Calculated properties

Q: What does rev-vdW-DF2 give for C54 titanium digermanide(100) surface (6.2 Å slab)?
A: The workfunction is 4.24 eV.

Q: What does DFT-PBE give for a (111)-oriented film of Fe (iron) (ca. 8 Å thick, outermost iron exchanged for cobalt)?
A: The workfunction is 5.19 eV.

Q: What does DFT (LDA) give for half-Heusler MgPtSb(110) surface (11.2 Å slab)?
A: The workfunction is 4.58 eV.

Q: What does DFT-PBEsol give for the (100) surface of CaN2 in I4/mmm (9.0 Å film)?
A: The workfunction is 2.61 eV.

Task: estimate the DFT-PBEsol result for monoclinic YSc2AlN4(010) surface in Cm, no. 8 (4.7 Å slab).
Answer: workfunction 3.58 eV

Q: What does DFT-r2SCAN give for rhombohedral HfTaC2(11-20) surface in R-3m, no. 166 (9.6 Å slab)?
A: The workfunction is 3.67 eV.

Q: What does DFT-r2SCAN give for orthorhombic TaReS2Te2(110) surface in Imm2, no. 44 (10.2 Å slab)?
A: The workfunction is 4.72 eV.

Task: estimate the DFT-PBE result for rhombohedral PtCoOSe(11-20) surface in R3m, no. 160 (7.7 Å slab).
Answer: workfunction 4.80 eV

Task: estimate the DFT-PBEsol result for C49 titanium disilicide(001) surface (3.6 Å slab).
Answer: workfunction 4.39 eV
Experiment gives TiSi2 (Fddd) a work function of 3.95 eV.

Task: estimate the DFT-PBEsol result for tetragonal Co2HfSi2(100) surface in I4/mmm, no. 139 (7.4 Å slab).
Answer: workfunction 4.66 eV

Q: What does DFT (LDA) give for a (110)-oriented surface of beta-brass (CuZn) (8.4 Å slab)?
A: The workfunction is 4.85 eV.

Q: What does DFT-r2SCAN give for the (100) surface of Hf2GeSi3 in C2 (8.8 Å film)?
A: The workfunction is 4.06 eV.

Q: What does DFT-PBE give for trigonal AuCuSnBi(11-20) surface in P3m1, no. 156 (4.4 Å slab)?
A: The workfunction is 4.30 eV.

Q: What does DFT (LDA) give for a sheet of SnNb2S6 in C2/m (1 layer)?
A: The workfunction is 5.87 eV.

Q: What does DFT-PBEsol give for monoclinic Ti4CN3(010) surface in C2/m, no. 12 (4.5 Å slab)?
A: The workfunction is 3.59 eV.

Task: estimate the PBE+D3(BJ) result for rhombohedral CuZnSe2(11-20) surface in R3m, no. 160 (7.8 Å slab).
Answer: workfunction 5.51 eV